- amorphous InGaZnO4 with a low mass density of 5.24 g cm⁻³, O atom (neighbours Zn at 1.95 Å (which has 4 O), Zn at 1.95 Å (4 O), In at 2.16 Å (5 O), In at 2.29 Å (4 O); 4.57 Å from the defect) at an O vacancy holding one H (charge 0; as H on metal; the missing O was bonded to 1 In, 1 Ga and 1 Zn; nearest metals Zn at 1.9 Å, In at 2.3 Å, Ga at 3.2 Å, In at 3.7 Å and In at 3.8 Å): r2SCAN (remark: a learned potential made the glass; it may ionize in a larger cell; this form is never the stable one in HSE06) l = 0 component of the spin population in the atom's PAW augmentation sphere 0.010 electrons, p-orbital spin population in the atom's PAW sphere 0.003 electrons
- am-Ga2O3, Ga atom (neighbours O at 1.87, 1.91, 1.96, 1.97 and 1.99 Å; nearest metal Ga at 2.87 Å; 6.83 Å from the defect) at an O vacancy holding two H (charge +1; as one H on metal and a hydroxyl; the missing O was bonded to 3 Ga; nearest metals Ga at 2.0 Å, Ga at 2.2 Å, Ga at 2.6 Å, Ga at 2.7 Å and Ga at 2.9 Å): LAK on r²SCAN geometries (remark: a learned potential made the glass; this form is never the stable one in HSE06) l = 0 component of the spin population in the atom's PAW augmentation sphere 0.004 electrons, p-orbital spin population in the atom's PAW sphere 0.002 electrons, on-site d spin population (PAW sphere) 0.001 electrons
- amorphous In-Ga-Zn-O (In:Ga:Zn = 1:2:1), O atom (neighbours Zn at 2.06 Å (which has 4 O), Zn at 2.06 Å (4 O), In at 2.17 Å (5 O), In at 2.19 Å (5 O); 2.94 Å from the defect) at an O vacancy holding one H (charge 0; as H on metal; the missing O was bonded to 3 In and 1 Ga; nearest metals Ga at 2.2 Å, In at 2.4 Å, In at 2.5 Å, In at 2.6 Å and Zn at 3.1 Å): LAK on r²SCAN geometries (remark: a learned potential made the glass; it may ionize in a larger cell; this form is never the stable one in HSE06) l = 0 component of the spin population in the atom's PAW augmentation sphere 0.011 electrons, p-orbital spin population in the atom's PAW sphere 0.082 electrons
- amorphous In-Ga oxide (In:Ga = 1:5), Ga atom (neighbours O at 1.84, 1.88, 1.92 and 1.92 Å; nearest metal Ga at 2.99 Å; 1.81 Å from the defect) at an O vacancy (charge +1; the missing O was bonded to 3 Ga; nearest metals Ga at 1.8 Å, Ga at 1.8 Å, Ga at 2.1 Å, Ga at 3.6 Å and Ga at 3.7 Å): LAK on r²SCAN geometries (remark: a learned potential made the glass; this form is never the stable one in HSE06) l = 0 component of the spin population in the atom's PAW augmentation sphere 0.006 electrons, p-orbital spin population in the atom's PAW sphere 0.006 electrons, on-site d spin population (PAW sphere) 0.007 electrons
- amorphous In-Ga-Zn-O (In:Ga:Zn = 1:1:2), Zn atom (neighbours O at 1.91, 1.98, 2.17 and 2.20 Å; nearest metal In at 2.79 Å; 2.19 Å from the defect) at an O vacancy (charge +1; the missing O was bonded to 1 In and 2 Zn; nearest metals Zn at 1.7 Å, Zn at 2.2 Å, In at 2.2 Å, Zn at 2.8 Å and In at 3.2 Å): LAK on r²SCAN geometries (remark: a learned potential made the glass; it may ionize in a larger cell; this form is never the stable one in HSE06) l = 0 component of the spin population in the atom's PAW augmentation sphere 0.005 electrons, p-orbital spin population in the atom's PAW sphere 0.009 electrons, on-site d spin population (PAW sphere) 0.015 electrons
- amorphous In-Ga-Zn oxide (In:Ga:Zn = 1:3:2), Zn atom (neighbours O at 1.94, 1.98, 2.09 and 2.44 Å; nearest metal In at 2.95 Å; 2.01 Å from the defect) at an O vacancy (charge +1; the missing O was bonded to 1 In, 1 Ga and 1 Zn; nearest metals Ga at 1.7 Å, Zn at 2.0 Å, In at 2.5 Å, Ga at 3.1 Å and In at 3.4 Å): LAK on r²SCAN geometries (remark: a learned potential made the glass; this form is never the stable one in HSE06) l = 0 component of the spin population in the atom's PAW augmentation sphere 0.023 electrons, p-orbital spin population in the atom's PAW sphere 0.036 electrons, on-site d spin population (PAW sphere) 0.013 electrons
- amorphous Ga-Zn oxide (Ga:Zn = 1:2), O atom (neighbours Ga at 1.84 Å (which has 4 O), Zn at 1.93 Å (3 O), Zn at 2.14 Å (4 O); 2.18 Å from the defect) at an O vacancy holding one H (charge 0; as H on metal; the missing O was bonded to 1 Ga and 2 Zn; nearest metals Ga at 1.8 Å, Zn at 1.9 Å, Zn at 2.1 Å, Zn at 3.0 Å and Ga at 3.4 Å): LAK on r²SCAN geometries (remark: a learned potential made the glass; this form is never the stable one in HSE06) l = 0 component of the spin population in the atom's PAW augmentation sphere 0.004 electrons, p-orbital spin population in the atom's PAW sphere 0.055 electrons
- amorphous oxide of Ga and Zn in the atomic ratio 1:5, Ga atom (neighbours O at 1.85, 1.86 and 1.87 Å; nearest metal Zn at 3.05 Å; 1.67 Å from the defect) with the most spin in its sphere at an O vacancy (charge +1; the missing O was bonded to 1 Ga and 2 Zn; nearest metals Ga at 1.7 Å, Zn at 1.9 Å, Zn at 2.0 Å, Ga at 3.1 Å and Zn at 3.2 Å): r2SCAN (remark: a learned potential made the glass; this form is never the stable one in HSE06) l = 0 component of the spin population in the atom's PAW augmentation sphere 0.072 electrons, p-orbital spin population in the atom's PAW sphere 0.093 electrons, on-site d spin population (PAW sphere) 0.007 electrons
- amorphous oxide of Ga and Zn in the atomic ratio 1:1, H atom (neighbours Zn at 2.05 Å (which has 3 O); nearest O at 2.64 and 2.89 Å; H at 0.764 Å) at an O vacancy holding two H (charge +1; as H2; the missing O was bonded to 2 Ga and 2 Zn; nearest metals Ga at 1.9 Å, Zn at 2.4 Å, Zn at 3.0 Å, Zn at 3.0 Å and Ga at 3.1 Å): HSE06 on r²SCAN geometries (remark: a learned potential made the glass; this form is never the stable one in HSE06) l = 0 component of the spin population in the atom's PAW augmentation sphere -0.003 electrons
- amorphous oxide of In and Ga in the atomic ratio 1:1, O atom (neighbours In at 2.09 Å (which has 5 O), In at 2.12 Å (5 O), In at 2.14 Å (6 O); 2.78 Å from the defect) at an O vacancy holding two H (charge +1; as H2; the missing O was bonded to 3 Ga; nearest metals Ga at 1.8 Å, Ga at 2.2 Å, Ga at 2.3 Å, Ga at 3.3 Å and In at 3.4 Å): LAK on r²SCAN geometries (remark: a learned potential made the glass; it may ionize in a larger cell; this form is never the stable one in HSE06) l = 0 component of the spin population in the atom's PAW augmentation sphere 0.006 electrons, p-orbital spin population in the atom's PAW sphere 0.031 electrons
- amorphous oxide of In and Zn in the atomic ratio 1:1, O atom (neighbours Zn at 1.92 Å (which has 4 O), In at 2.20 Å (6 O), In at 2.24 Å (6 O), In at 2.24 Å (6 O); 2.43 Å from the defect) at interstitial H (charge 0; as H on metal; nearest metals Zn at 1.8 Å, Zn at 1.8 Å, In at 3.6 Å, In at 3.6 Å and Zn at 3.6 Å): r2SCAN (remark: a learned potential made the glass; this form is never the stable one in HSE06) l = 0 component of the spin population in the atom's PAW augmentation sphere 0.005 electrons, p-orbital spin population in the atom's PAW sphere 0.093 electrons
- amorphous oxide of Ga and Zn in the atomic ratio 2:1, Ga atom (neighbours O at 1.77, 1.83 and 1.83 Å; H at 1.73 Å; nearest metal Zn at 2.73 Å; 1.73 Å from the defect) at an O vacancy holding two H (charge +1; as two H on metals; the missing O was bonded to 2 Ga and 1 Zn; nearest metals Zn at 1.8 Å, Ga at 1.9 Å, Ga at 2.2 Å, Ga at 3.0 Å and Ga at 3.3 Å): r2SCAN (remark: a learned potential made the glass; the structure isn't a minimum in HSE06; this form is never the stable one in HSE06) l = 0 component of the spin population in the atom's PAW augmentation sphere -0.001 electrons, p-orbital spin population in the atom's PAW sphere 0.023 electrons, on-site d spin population (PAW sphere) 0.021 electrons